First-principles data

formula  space group  system  method  remark  average Fermi velocity [×10⁵ m/s]
tetragonal Zn$_{11}$Ca  I4$_{1}$/amd  after r2SCAN structural relaxation  LAK  -  8.68
hexagonal Rh$_{6}$MgAs$_{4}$  P-6m2  after r2SCAN structural relaxation  DFT-PBEsol  -  3.21
tetragonal Pd$_{2}$CaAs$_{2}$  I4/mmm  after r2SCAN structural relaxation  DFT-r2SCAN  -  7.15
orthorhombic WYC$_{2}$  Pnma  DFT-r2SCAN optimised structure, b$_{0}$ < a$_{0}$ < c$_{0}$  DFT-HSE06  -  5.40
hexagonal ZrP  -  after r2SCAN structural relaxation  r2SCAN + SOC  -  5.24
orthorhombic CdPdCa  Pnma  DFT-r2SCAN optimised structure, b$_{0}$ < a$_{0}$ < c$_{0}$  LAK  -  7.26
hexagonal Rh$_{6}$LaGe$_{4}$  P-6m2  after r2SCAN structural relaxation  DFT-r2SCAN  -  4.49
B2 PdSc  -  after r2SCAN structural relaxation  r2SCAN + SOC  -  7.29
Heusler GaCu$_{2}$Sc  Fm-3m  after r2SCAN structural relaxation  r2SCAN + SOC  -  6.88
monoclinic NaGe$_{6}$As$_{6}$  C2/m  r2SCAN-relaxed structure, b < c < a  LAK  -  4.47
trigonal Ga$_{2}$BaH$_{2}$  P-3m1  after r2SCAN structural relaxation  LAK  its Fermi surface is small, so slight doping could change this greatly  5.04
SrZn5  P6/mmm  r2SCAN structure  DFT-r2SCAN  -  9.18
cubic TaC  -  after r2SCAN structural relaxation  DFT-HSE06  -  11.6
tetragonal SnAuCu  I4/mmm  after r2SCAN structural relaxation  DFT-HSE06  -  13.6
orthorhombic SnNiSc  Pnma  DFT-r2SCAN optimised structure, b$_{0}$ < a$_{0}$ < c$_{0}$  DFT-r2SCAN  -  4.73
orthorhombic Ni$_{3}$La$_{2}$  Cmce  r²SCAN meta-GGA geometry, axes labelled b, c, a from longest to shortest  r2SCAN + SOC  -  2.78
LuAlB4  Cmmm  r2SCAN structure, axes c < a < b  LAK  -  8.81
orthorhombic BiBa$_{2}$Sb$_{2}$  Immm  r²SCAN geometry, a < b < c setting  DFT-r2SCAN  without dispersion, so weakly bound layers or chains may lie too far apart  7.60
cubic AlCu$_{4}$  P2$_{1}$3  after r2SCAN structural relaxation  DFT-PBEsol  -  5.50
A15 IrV$_{3}$  Pm-3n  after r2SCAN structural relaxation  DFT-r2SCAN  -  4.46
hexagonal Bi$_{2}$CoHf$_{6}$  P-62m  after r2SCAN structural relaxation  DFT-PBEsol  -  3.72
koutekite (Cu$_{5}$As$_{2}$)  -  r2SCAN-optimized geometry with lattice parameters c < a < b  DFT-PBEsol  -  6.63
hexagonal SnIrZr  P-62c  after r2SCAN structural relaxation  DFT-PBEsol  -  2.33
Hg2Cd  I4/mmm  r2SCAN structure  DFT-PBEsol  the lattice has imaginary phonons at 295 K in one or more functionals  13.9